First-principles data

Within LAK, Zr4AuCu in I422 (remark: doubtful: it includes the strain energy of another functional's geometry) is found to have a formation energy from the elements of -0.20 eV per atom.

Within DFT (r2SCAN), AuInPd2 in Pmm2 is found to have a formation energy from the elements of -0.32 eV per atom.

Within DFT (r2SCAN), LiRbKSb in F-43m is found to have a formation energy from the elements of -0.28 eV per atom.

Within DFT-LDA, HfAgGa in P-6m2 is found to have a formation energy from the elements of -0.32 eV per atom.